We ran a collision-limit estimate on PBE0-D3(BJ) on the gas-phase reaction B(GeH3)Cl2 → BCl2 + GeH3 (remark: not checked against measurements) and found that its upper limit of log10 k∞ (k∞ in s⁻¹) at 200 °C is -18.5, its upper limit of log10 k∞ (k∞ in s⁻¹) at 300 °C is -12.2 and its upper limit of log10 k∞ (k∞ in s⁻¹) at 400 °C is -7.8.
We ran a collision-limit estimate on CCSD(T)//PBE0-D3(BJ) on the gas-phase reaction [ScCl3]2 → 2 ScCl3 (remark: not checked against measurements) and found that its upper limit of log10 k∞ (k∞ in s⁻¹) at 200 °C is -5.1, its upper limit of log10 k∞ (k∞ in s⁻¹) at 300 °C is -1.0 and its upper limit of log10 k∞ (k∞ in s⁻¹) at 400 °C is 1.9.